When CuAu2Al2 (P-3m1) is calculated with LDA, the shear modulus is 32 GPa and the elastic modulus (E) is 87 GPa. When K7CuTa8O24 (P4mm) is calculated with r2SCAN, the shear modulus is 105 GPa and the elastic modulus (E) is 265 GPa. When RuPt8 (I4/mmm) is calculated with r2SCAN, the shear modulus is 81 GPa and the elastic modulus (E) is 221 GPa. We ran r2SCAN on Sc2TiO5 (Pnma) and found that its shear modulus is 74 GPa and its elastic modulus (E) is 196 GPa. When KCu6O8 (Pmmm) is calculated with r2SCAN, the shear modulus is 24 GPa and the elastic modulus (E) is 64 GPa. When Mg3Pt (P63/mmc) is calculated with r2SCAN, the shear modulus is 25 GPa and the elastic modulus (E) is 68 GPa. When Mn3Pt (P-4m2) is calculated with r2SCAN, the shear modulus is 62 GPa and the elastic modulus (E) is 159 GPa. When Li3Ga2C3 (P-3m1) is calculated with r2SCAN+rVV10, the shear modulus is 47 GPa and the elastic modulus (E) is 116 GPa. We ran r2SCAN on Ni4Si7P (P-43m) and found that its shear modulus is 42 GPa and its elastic modulus (E) is 115 GPa. When NiMoO4 (P-1) is calculated with r2SCAN+U+rVV10, the shear modulus is 53 GPa and the elastic modulus (E) is 142 GPa. We ran r2SCAN on CeSmN2 (R-3m) and found that its shear modulus is 94 GPa and its elastic modulus (E) is 231 GPa. When Pb7InTe8 (Fm-3m) is calculated with r2SCAN+rVV10, the shear modulus is 24 GPa and the elastic modulus (E) is 60 GPa.